We ran DFT-PBEsol on a (10-10)-oriented surface of ScRh4Ga3 in R-3m, #166 (3.7 Å film) and found that its surface energy is 2.04 J m⁻².

When a (010)-oriented surface of BaLa5Sb6 in C2/m, #12 (20.8 Å film) is calculated with MACE-MPA-0 (machine-learned potential), the surface energy is 0.89 J m⁻².

When a (010)-oriented surface of Sr2Zn3O5 in Immm, #71 (8.4 Å film) is calculated with DFT-PBEsol, the surface energy is 0.71 J m⁻².

We ran PET-OMAD-S (machine-learned potential) on a (110)-oriented surface of Sc5Ag4Zn in P4/mmm, #123 (7.2 Å film) and found that its surface energy is 1.22 J m⁻².

When a (100)-oriented surface of ordered Mg0.25Zn0.75O in I4/mmm, #139 (6.4 Å film) is calculated with rigid-ion Morse (force field), the surface energy is 1.03 J m⁻².

We ran mBEEF on a (001)-oriented surface of Hf2Sn in I4/mmm, #139 (19.2 Å film) and found that its surface energy is 2.67 J m⁻².

When the (10-11) surface of Mg4Au2Sn in R-3m (11.9 Å film) is calculated with DFT-r2SCAN, the surface energy is 0.82 J m⁻².

We ran DFT-PBEsol on a (010)-oriented surface of Co2PtNi3 in Amm2, #38 (7.7 Å film) and found that its surface energy is 2.62 J m⁻².

We ran PET-OMAD-S (machine-learned potential) on a (11-20)-oriented surface of SrCaNCl in R3m, #160 (7.5 Å film) and found that its surface energy is 0.82 J m⁻².

When the (100) surface of Cu2InFeSe4 in I-42m (14.1 Å film) is calculated with DFT-r2SCAN, the surface energy is 0.71 J m⁻².

We ran r²SCAN-L on a (110)-oriented surface of Sc3Ru2Ir in P4/mmm, #123 (9.0 Å film) (remark: doubtful: it includes the strain energy of another functional's geometry) and found that its surface energy is 1.94 J m⁻².

We ran DFT-PBEsol on a (100)-oriented surface of LaPd7As2 in I4/mmm, #139 (4.1 Å film) and found that its surface energy is 1.25 J m⁻².